First-principles data

compound & case & functional & remark & switching barrier [meV per 8-atom cell] \\
\hline
an NbOI2-type monolayer of NbOCl2 & at -1% biaxial strain, uniform polarization reversal at fixed lattice & PBEsol & not checked against measurements & 5.44 \\